DFT results

According to PBEsol, RbNb2O4 (Cmc21) has a highest Drude plasma frequency along any direction of 2.79 eV, a square root of the Fermi-surface average of v_F² of 2.23 10⁵ m/s, a resistivity–mean free path product of 27.2 10⁻¹⁶ Ω m², a best-axis ρλ product of 17.2 10⁻¹⁶ Ω m² and a charge-current spin polarization Pj (majority spin positive) of 0.0 %.
At the r2SCAN level, CsZn2InTe4 (P2) shows a magnetization M of 0.00 Bohr magnetons per atom.